Zr3SnH (space group Pm-3m) by DFT (PBEsol) => volume 17.4 Å³/atom
Zr2RuN3 (space group P-3m1) by WC => density of states within about 0.2 eV of the Fermi level 0.366 states/eV per atom
SrPdPt2O6 (space group Cmmm) by PBEsol+DMFT => theoretical band gap 0.62 eV
YNiHgGe2 (space group I-4m2) by HISS => volume 18.3 Å³/atom
B19 WIr (space group Pmma) by DFT-LDA => lowest optical phonon at the zone centre (negative if imaginary) 102.3 cm⁻¹
MgH2 (space group Pnma) by DFT (PBEsol) => bulk modulus 66 GPa; vs measured: MgH2 (PbO2 type): bulk modulus = 44 GPa
Au3Ag (space group Pmm2) by PET-OMat-S (machine-learned potential) => lowest optical phonon at the zone centre (negative if imaginary) 33.56 cm⁻¹
Cd3BeS3Te (space group R3m) by LC-ωPBE (remark: without LO-TO splitting) => top optical phonon 471 cm-1